Computed values

Compound & Symmetry & Case & Functional & Remark & Result & measured \\
\hline
CsAgO(001) surface & I4/mmm & - & r2SCAN & - & surface energy γ 0.22 J/m2 & - \\
Y$_2$CSe & R-3m & temperature: 600, bands: hse06, doping: 19 & Boltzmann transport in two models of scattering (r²SCAN's bands fitted to HSE06's, with spin-orbit coupling) & - & two-signed thermoelectric power at T = 600 K 0.0 uV/K & - \\
Cu(NH$_3$)Cl & I2$_1$3 & - & HSE06 with spin-orbit coupling & - & valence-band-edge valley splitting calculated with HSE06 0.000 meV; Rashba contribution to the spin texture at the conduction band edge (HSE06) 0.00 %; relative weight of the Rashba component in the HSE06 valence-band-edge spin texture 0.00 % & - \\
NaTi$_2$N$_3$ & P-3m1 & - & r2SCAN & - & total magnetic moment per atom 0.00 μB/atom & - \\
Ti5Ge2Sb2 & Cmce & - & r²SCAN, from the optical spectrum & - & intraband plasma energy ħω_p 1.86 eV & - \\
orthorhombic NdNiO$_3$ & - & - & r2SCAN & 4f moments left out & maximum local magnetic moment 0.97 μ_B; magnetic polarization J 0.21 T; absolute DOS spin polarization at E$_F$ 100 %; lowest energy among non-FM spin configurations, referenced to FM 16 meV per magnetic atom & ordered moment = 0.8 μB (perovskite, for Nd, 0.2 K, small-moment Nd site) \\
dihafnium silicide & I4/mcm & - & derived from Eliashberg theory (on r²SCAN's linear response, with PBEsol's spin-orbit correction) & - & J$_d$ (clean limit) 0.00 MA/cm² & - \\
InGa$_2$Te$_3$ & C2/m & - & LDA & - & integrated molar absorption coefficient of the strongest IR line 121 km/mol per formula unit; summed intensity of all IR-active modes per unit volume 3.64 km/mol per Å³; IR intensity ratio I$_{max}$/ΣI 18 %; highest Γ-point phonon frequency without LO–TO splitting 262 1/cm & - \\
Ta$_3$O$_7$F & Cmm2 & - & r²SCANh & - & electronic contribution to the dielectric constant 4.70; frequency of the lowest Γ-point optical mode 54 1/cm; max. Gamma-point phonon frequency (incl. LO/TO splitting) 988 1/cm & - \\
Y$_8$InSe$_4$ & I4/m & - & isotropic Eliashberg theory in r²SCAN & - & isotropic Eliashberg T$_c$ 0.0 K & - \\
Ca$_2$Au$_3$Ga$_2$ & Cmcm & - & r2SCAN & - & bandwidth of hyperbolic dispersion 0.00 eV; chroma C* 3; lightness L* 78.6; a* (+ red, − green) 1; CIELAB b* 3; plasma energy (minimum over polarisation directions) 3.51 eV & - \\
G-phase Sc$_6$Ni$_{16}$Si$_7$(110) surface & - & - & r2SCAN & - & surface energy γ 2.00 J/m2 & - \\